- TiN(001)/a-ZrO2/TiN(001) stack, interface 1: r²SCAN (remark: one small model of the interface) areal density of N-Zr bonds from electrode to oxide 6.0 per nm², mean length of N-Zr bonds from electrode to oxide 2.46 Å, areal density of Ti-O bonds from electrode to oxide 10.3 per nm², mean length of Ti-O bonds from electrode to oxide 2.12 Å